Computed values

monoclinic Al3 Ba1 Cu6 Eu2 (C2/m, monoclinic); DFT-PBEsol; density of states within about 0.4 eV of the Fermi level: 1.462 states/eV per atom; spin polarisation near the Fermi level: 65.76 %; largest spin moment on one atom: 6.753 μB